Computed values

compound	theory	remark	calculated Tauc gap [eV]	refractive index n at λ = 633 nm
a-Hf-Sr-O (cation ratio Hf:Sr = 55:45)	r²SCAN with HSE06's shift	a learned potential made the glass	5.368	1.920
amorphous Hf34Ti27La21Ba18 oxide	r²SCAN with HSE06's shift	a learned potential made the glass	4.594	2.052
amorphous Ge59Ba22Al13Ti6 oxide	r²SCAN with HSE06's shift	a learned potential made the glass	4.800	1.730
a-(Ti0.54Hf0.37Zr0.09)O2	r²SCAN with HSE06's shift	a learned potential made the glass	4.118	2.281